DFT results

optB88-vdW run on monoclinic Hf2ZrSe3Te3 (Cm, No. 8) finished: density of states within about 0.2 eV of the Fermi energy = 0.140 states/eV per atom
DFT (PBE) run on tetragonal PtNi4Al5 (P4/mmm, No. 123), (110) surface plane, d_slab = 4.1 Å finished: density of states within about 0.2 eV of the Fermi energy = 0.708 states/eV per atom
DFT (PBE) run on tetragonal Hf2PtCu (P4/mmm, No. 123), (110) surface plane, d_slab = 4.7 Å finished: density of states within about 0.2 eV of the Fermi energy = 1.330 states/eV per atom
DFT (r2SCAN) run on tetragonal MnNiAl2 (P4/mmm, No. 123) finished: density of states within about 0.2 eV of the Fermi energy = 0.454 states/eV per atom, average vF = 4.893 10⁵ m/s, spin polarization near the Fermi level = 7.88 %, maximum local spin moment = 2.997 Bohr magnetons
DFT (LDA) run on hexagonal ThPd2H2 (P6/mmm, No. 191) finished: density of states within about 0.2 eV of the Fermi energy = 0.450 states/eV per atom
DFT (r2SCAN) run on monoclinic W2MoGeSi5 (Cm, No. 8), (010) surface plane, d_slab = 9.1 Å finished: density of states within about 0.2 eV of the Fermi energy = 0.467 states/eV per atom
DFT (r2SCAN) run on cubic AuGa2 (Fm-3m, No. 225), (111) surface plane, d_slab = 3.5 Å finished: density of states within about 0.2 eV of the Fermi energy = 0.357 states/eV per atom
WC run on Ta2NbSi6, (001) thin film, ~13 Å slab cut parallel to {0001} of the hexagonal parent structure, with Hf occupying the outermost Ta sites finished: density of states within about 0.2 eV of the Fermi energy = 0.579 states/eV per atom